Simulation summary

## In8N3As5 in Pmm2, no. 25
HSE06 results
computed gap between filled and empty levels: 0.124 eV

## CaZnSb2 in C2/m
HSE06 results
computed gap between filled and empty levels: 0.000 eV

## Co2GeSi in R3, no. 146
HISS results
computed gap between filled and empty levels: 0.000 eV

## In7N2PAs4 in Imm2, no. 44
PBEsol results
computed gap between filled and empty levels: 0.000 eV

## palmierite-type Ba3Nb2O8, point defect Er_Nb, 1 out of 4
HSE06 results
computed gap between filled and empty levels: 0.969 eV
net spin moment of the cell: 5 μB
largest spin moment on one atom: 3.063 μB

## In6AlAs2Sb5 in Cm, no. 8, point defect In_Sb× (site 1 of 5), 42-atom supercell
HISS results
remark: doubtful: the moment doesn't fit the electron count, so bands are partly filled on this k-mesh
computed gap between filled and empty levels: 0.000 eV
net spin moment of the cell: 0.998 μB
largest spin moment on one atom: 0.122 μB

## Tl2ReBr6 in C2/m, Se substituting for Br (site 1 of 2), 1 in 24
DD-r2SCANH results
remark: not the ground state
computed gap between filled and empty levels: 1.602 eV
net spin moment of the cell: 9 μB
largest spin moment on one atom: 2.653 μB

## K5SrNa2Ag4As4 in P1, no. 1, closely spaced impurity pair
r2SCAN results
computed gap between filled and empty levels: 0.000 eV